First-principles data

Task: estimate the rev-vdW-DF2//r2SCAN+rVV10 result for the reaction Si-H* + Ti(NMe2)4 → Si-Ti(NMe2)3* + HNMe2 (ligand exchange on a hydrogen-ended surface) on Si(111):H (one H per top-layer Si) (cell area 1.15 nm²) (remark: not checked against measurements).
Answer: reactant adsorption energy (negative if bound) -0.57 eV and energy of the separated products relative to the separated reactants -0.03 eV

Q: What does LAK on r2SCAN geometries give for an O atom (neighbours Ga at 1.88 Å (which has 4 O), Ga at 1.96 Å (5 O), Ga at 2.02 Å (5 O); 2.61 Å from the defect) at an O vacancy (charge +2; the missing O was bonded to 1 In and 2 Ga; nearest metals In at 1.8 Å, Ga at 2.2 Å, Ga at 2.5 Å, In at 3.2 Å and Ga at 3.5 Å) in a-In–Ga–Zn–O with cation ratio In:Ga:Zn = 1:4:1 (remark: such values missed their lab check; a learned potential made the glass; includes a lasting rearrangement of the glass)?
A: The ¹⁷O C_Q is 7.10 MHz and the quadrupole asymmetry parameter η is 0.33.

Task: estimate the r2SCAN + Landauer transport result for Ru in the Σ = 5 (310) symmetric tilt boundary of fcc Ir, tilt axis [001] (substitutional at Ir site, 1.07 solute atoms/nm²) (remark: this method missed its lab check on pure metals' clean boundaries; may not be converged).
Answer: RA_doped − RA_clean 0.013 fΩ m², specific resistance 0.802 fΩ m², electron reflection coefficient R (mean) 62.1 % and Landauer–Büttiker conductance per unit area 0.7742 ×10¹⁵ S/m²

Q: What does r2SCAN on HSE06 geometries give for Cu on Si's site in 3C-SiC in F-43m (3C polytype, charge -1, spin 1, about C3v symmetry, nucleus: C with 3 Si at 1.84 to 1.86 Å and 1 Cu at 2.02 Å, 2.02 Å from the atom with the most spin, mean of 3 alike)?
A: The Voronoi spin population of the atom is 0.306 electrons.